Calculated properties

[DD-RSH-CAM] Tl2HgSiSe4 in I-42m, neutral Si-on-Hg antisite, 32-atom cell: calculated max. energy gap near EF = 0.947 eV, calculated HOMO-LUMO energy gap ΔEHL = 0.947 eV